{"formula": "Zr₆MoAg", "sg": "C2/m, No. 12", "xc": "r2SCAN+SOC", "remark": "doubtful: it includes the strain energy of another functional's geometry", "heat of formation [eV atom⁻¹]": 0.0}
{"formula": "VW₂Si₆", "sg": "I4/mmm, No. 139", "case": "Mn_V center, substituted fraction x = 1/4", "xc": "SCAN+rVV10", "remark": "doubtful: it includes the strain energy of another functional's geometry", "energy of substitution [eV]": 0.6}
{"formula": "Sc₄C₃", "sg": "I-43d, No. 220", "case": "Sb_C center, substituted fraction x = 1/12", "xc": "TASK", "calculated maximum gap around the Fermi energy [eV]": 0.694, "calculated E_LUMO − E_HOMO [eV]": 0.000}
{"formula": "ordered Ta₀.₂₅Nb₀.₇₅Ru", "sg": "P4/mmm, No. 123", "case": "(110)-oriented surface, 6.4 Å slab", "xc": "HSE12s", "density of electronic states g(E) within roughly 0.2 eV on either side of the Fermi level [states/eV per atom]": 0.526}